SiC in P6<sub>3</sub>mc, interstitial Li atom at the C-type core of the Frank partial of vacancy character, 4H polytype, Burgers vector 1/4[0001], line along ⟨11-20⟩, fault plane (0001), lowest core structure found, one defect per 12.3 Å of line by r²SCAN → distance from Li to its nearest atom (in the bulk, charge +1) 1.89 Å, Löwdin charge of Li (in the bulk, charge +1) 0.79 e